DFT results

| compound | system | functional | remark | result |
|---|---|---|---|---|
| amorphous SiO2 with 4.1 OH per nm² | reaction O-[C4H12NSi]* + Hf(MeCp)2Me2 → O-Hf(MeCp)2Me* + [C4H12NSi]Me (Hf(MeCp)2Me2 = dimethylbis(methylcyclopentadienyl)hafnium) at a full inhibitor layer of bis(dimethylamino)dimethylsilane (bound by SiMe2(NMe2)2 + H* → SiC4H12N* + C2H7N; 2.1 per nm²), less one molecule per cell,, 1.45 nm² cell | rev-vdW-DF2//r2SCAN+rVV10 | not checked against measurements; one patch of a glass that a learned potential made; the reference layer relaxed to a lower form; the slab has a lower form | reaction energy before product desorption, relative to the separated reactants 0.35 eV; overall reaction energy, separated reactants to separated products -0.39 eV |
| bare Mo(110) | reaction Mo(NtBu)2(NMe2)2 → Mo(NtBu)(NMe2)2* + NtBu* (Mo(NtBu)2(NMe2)2 = bis(tert-butylimido)bis(dimethylamido)molybdenum) at a full inhibitor layer of acetic acid (bound by AcOH → C2H3O* + O* + ½ H2; 3.9 per nm²), less one molecule per cell,, 1.54 nm² cell | rev-vdW-DF2//r2SCAN+rVV10 | not checked against measurements; the inhibitors move aside, over an unknown barrier | reaction energy before product desorption, relative to the separated reactants -1.01 eV |
| reaction N(CH3)2* + N2H4* → HN(CH3)2* + NH2NH* on N-terminated ε-TaN(10-11) | - | rev-vdW-DF2 | not checked against measurements | reaction energy relative to isolated adsorbed species, without coadsorbate interactions -0.60 eV |
| Cl ligand detachment on Al-terminated RuAl(100) (Al(N(CH3)2)Cl → Al(N(CH3)2) + Cl, all species adsorbed) | - | RPBE//rev-vdW-DF2 | this method puts whole depositions too far uphill | reaction energy relative to isolated adsorbed species, without coadsorbate interactions 0.15 eV |
| fragmentation of adsorbed SiFN(CH3)2 into N(CH3)2 and SiF adspecies on Si-terminated t-MoSi2(112) | - | RPBE//rev-vdW-DF2 | not checked against measurements; the surface itself rearranges | reaction energy relative to isolated adsorbed species, without coadsorbate interactions -0.15 eV |
| reaction Ru(CH3C(CH)C(CH2)CH3)(CO)3* → Ru(CO)3* + CH3C(CH)C(CH2)CH3* on Ru/Si-terminated CsCl-type RuSi(110) | - | optB88-vdW//rev-vdW-DF2 | this method puts whole depositions too far uphill | reaction energy relative to isolated adsorbed species, without coadsorbate interactions -0.34 eV |
| the reaction cyclo[C(CH2CH3)(O)CHCHCHCHCH]* → PhEt* + O* on Ru(0001) | PhEt: ethylbenzene | r2SCAN+rVV10//rev-vdW-DF2 | not checked against measurements | reaction energy relative to isolated adsorbed species, without coadsorbate interactions -1.53 eV |
| reaction Al(N(CH3)2)2(CH3)* → Al(N(CH3)2)2* + CH3* on Al-terminated Al3Ta(110) | - | r2SCAN+rVV10//rev-vdW-DF2 | this method puts whole depositions too far uphill | reaction energy relative to isolated adsorbed species, without coadsorbate interactions 0.76 eV |
| the reaction CH3CHC* → CH2CHC* + H* on Si-terminated Mo3Si(110) | - | RPBE//rev-vdW-DF2 | not checked against measurements | reaction energy relative to isolated adsorbed species, without coadsorbate interactions 0.47 eV |
| Ir(111) whose terrace holds 3.9 F atoms per nm² | etch step *IrF3 + *F → IrF4(g) (the Ir is an adatom, and takes F from the terrace), 1.02 nm² cell | rev-vdW-DF2//r2SCAN+rVV10 | not checked against measurements | reaction energy with the products still adsorbed 0.54 eV; reaction energy to the most stable adsorbed product state found 0.46 eV |
| amorphous Ta2O5 surface bearing 4.7 OH groups per nm² | reaction C5H13O3Si* + H* → C5H14O3Si at a full inhibitor layer of trimethoxy(propyl)silane (bound by Si(nPr)(OMe)3 + H* → SiC5H13O2* + CH4O; 1.6 per nm²), 1.27 nm² cell | HSE06-D3(BJ)//r2SCAN+rVV10 | r2SCAN+rVV10 missed its lab check on layers' densities and losses; one patch of a glass that a learned potential made; other bonds change too; the slab has a lower form | energy change of reaction, with the products still adsorbed 0.56 eV; reaction energy with products at infinite separation 2.55 eV; byproduct desorption energy, E_des 1.99 eV |
| β-Si3N4(0001) terminated with 6.0 NH2 and 6.0 NH groups per nm² | reaction N-H* + MoF6 → N-MoF5* + HF (first ligand exchange), 1.50 nm² cell | r2SCAN+rVV10 | not checked against measurements; other bonds change too | reaction energy ΔE, separated reactants → separated products -0.95 eV; reaction energy to the adsorbed product state, referenced to the separated reactants, before desorption -1.01 eV; E_des (product) 0.07 eV |
| reaction Pt(MeCp)(CH3)2* → Pt(MeCp)(CH3)* + CH3* on Si-terminated PtSi(011) (axes b < a < c) | - | optB88-vdW//rev-vdW-DF2 | this method puts whole depositions too far uphill | reaction energy relative to isolated adsorbed species, without coadsorbate interactions -1.16 eV |
| amorphous fluorinated silicon oxide (SiOF) with 7 at.% fluorine (simulation cell Si36F8O68) | reaction Si-O + NH3 → Si-NH2 + H-O of one molecule with one Si-O bond, at one 1.61 Å bond picked for a low transition state, with the attacked Si bonded to 1 F and 3 O, and the leaving O to 2 Si at an angle of 135° to the bond | r2SCAN on r2SCAN+rVV10 geometries | the same calculation in r2SCAN+rVV10 missed its lab check on reaction energies; the glass is a bond-switching model | energy of the product minus that of the free molecule plus the empty glass 0.37 eV |
| the reaction MoO2(NH3)Br2* → MoO2(HBr)(NH2)Br* on Mo/N-terminated β-Mo2N(001) | - | RPBE//rev-vdW-DF2 | this method puts whole depositions too far uphill | reaction energy relative to isolated adsorbed species, without coadsorbate interactions 1.31 eV |
| *COH → *CO + *H on Al3Ti(110) (Al-terminated) | - | RPBE//rev-vdW-DF2 | not checked against measurements | reaction energy relative to isolated adsorbed species, without coadsorbate interactions -0.80 eV |
| organosilicate glass (SiCOH) with 25% of its bridges as Si-CH2-Si (Si32C16O48H32 model) | reaction Si-O + H2O → Si-OH + H-O of one molecule with one Si-O bond, at one 1.63 Å bond picked as typical, with the attacked Si bonded to 2 O and 2 C, and the leaving O to 2 Si at an angle of 145° to the bond | rev-vdW-DF2 on r2SCAN+rVV10 geometries | the same calculation in r2SCAN+rVV10 missed its lab check on reaction energies; the glass is a bond-switching model | energy of the product minus that of the free molecule plus the empty glass 0.88 eV |
| bare Cu(111) | reaction Hacac → acac* + H* (by O-H scission; Hacac = acetylacetone (enol)), 0.88 nm² cell | r2SCAN+rVV10 | not checked against measurements | ΔE, separated reactants → adsorbed products, annealed surface -1.01 eV |
| H-passivated Ge(110) | reaction H* + H* → H2(g) (recombinative desorption) at two bonded surface atoms (Ge-H and Sn-H), 1.36 nm² cell | RPBE//r2SCAN+rVV10 | not checked against measurements; the surface rearranged as it relaxed | reaction energy with products at infinite separation 0.38 eV; ΔE_r to the adsorbed product state, prior to desorption 0.41 eV; E_des (product) -0.03 eV |
| bare AlN(10-10) | reaction Si (adatom) + Al (top layer) → Si (top layer) + Al (adatom) (an adatom's exchange into the top layer), 1.23 nm² cell | RPBE//r2SCAN+rVV10 | not checked against measurements | E_rxn 0.15 eV |
| amorphous HfO2 surface bearing 6.7 OH groups per nm² | reaction O-H* + Hf(MeCp)2Me(OMe) → O-Hf(MeCp)2Me* + MeOH (Hf(MeCp)2Me(OMe) = methoxo(methyl)bis(methylcyclopentadienyl)hafnium) at a full inhibitor layer of acetylacetone (enol) (bound by Hacac + OH* → C5H7O2* + H2O; 3.3 per nm²), less one molecule per cell,, 1.19 nm² cell | optB88-vdW//r2SCAN+rVV10 | not checked against measurements; a surface atom is drawn up, over an unknown barrier; one patch of a glass that a learned potential made | overall reaction energy, separated reactants to separated products 0.33 eV |
| reaction Al(iPr-amd)(CH3)2* → Al(CH3)2* + iPr-amd* on Al-terminated θ-CuAl2(001) | iPr-amd: N,N'-diisopropylacetamidinate | RPBE//rev-vdW-DF2 | this method puts whole depositions too far uphill | reaction energy relative to isolated adsorbed species, without coadsorbate interactions -0.82 eV |
| the reaction HCO* → CO* + H* on Co/Si-terminated CoSi2(110) | - | optB88-vdW//rev-vdW-DF2 | not checked against measurements | reaction energy relative to isolated adsorbed species, without coadsorbate interactions -0.44 eV |
| the reaction BBB* → B2* + B* on Si-terminated IrSi(011) (axes b < a < c) | - | r2SCAN+rVV10//rev-vdW-DF2 | not checked against measurements | reaction energy relative to isolated adsorbed species, without coadsorbate interactions 0.38 eV |